Simulation summary

## Ca₂GeSe₃ in Immm
r²SCAN + SOC results
undoped carriers of each sign (900 K): 1.3e+16 per cm³

## Ta₂Lu₂O₇ in Fd3̄m
r²SCAN + SOC results
remark: The undoped crystal's own electrons and holes change the coefficient by 10 μV/K or more up to 10²⁰ per cm³ at 300 K, up to 10²¹ at 600 K and up to 10²¹ at 900 K, and the second set's often at heavier doping and lower temperature too. Those values hang on the overlap, and on giving electrons and holes the same relaxation time. r2SCAN can close a real gap. HSE06 gives these bands no gap
undoped carriers of each sign (300 K): 2e+20 per cm³
undoped carriers of each sign (600 K): 3.4e+20 per cm³
undoped carriers of each sign (900 K): 5.2e+20 per cm³

## Sn₂Zn₂As₃P in C2
r²SCAN + SOC results
remark: The undoped crystal's own electrons and holes change the coefficient by 10 μV/K or more up to 10¹⁸ per cm³ at 600 K and up to 10¹⁹ at 900 K, and the second set's often at heavier doping and lower temperature too. Those values hang on the gap, and on giving electrons and holes the same relaxation time. r2SCAN usually makes a gap too narrow. HSE06 gives these bands a gap of 0.95 eV
undoped carriers of each sign (300 K): 5.5e+13 per cm³
undoped carriers of each sign (600 K): 3.4e+16 per cm³
undoped carriers of each sign (900 K): 4.4e+17 per cm³

## Rh₂NbYSb₂ in Pmn2₁
HSE06 + SOC results
undoped carriers of each sign (600 K): 2.5e+15 per cm³
undoped carriers of each sign (900 K): 1.9e+17 per cm³

## Cd5Te4Se in P3m1
r²SCAN + SOC results
remark: The undoped crystal's own electrons and holes change the coefficient by 10 μV/K or more up to 10¹⁹ per cm³ at 900 K, and the second set's often at heavier doping and lower temperature too. Those values hang on the gap, and on giving electrons and holes the same relaxation time. r2SCAN usually makes a gap too narrow. HSE06 gives these bands a gap of 0.89 eV
undoped carriers of each sign (300 K): 5.3e+13 per cm³
undoped carriers of each sign (600 K): 4e+16 per cm³
undoped carriers of each sign (900 K): 5.2e+17 per cm³

## Ga₄HgSb₄Te in R3m
HSE06 + SOC results
undoped carriers of each sign (300 K): 8.6e+14 per cm³
undoped carriers of each sign (600 K): 9.8e+16 per cm³
undoped carriers of each sign (900 K): 8.4e+17 per cm³

## CuYOSe in P4/nmm
r²SCAN + SOC results
undoped carriers of each sign (900 K): 1.6e+15 per cm³

## Al₈C₃N₄ in R3̄m
HSE06 + SOC results
undoped carriers of each sign (300 K): 6.3e+20 per cm³
undoped carriers of each sign (600 K): 6.3e+20 per cm³
undoped carriers of each sign (900 K): 6.6e+20 per cm³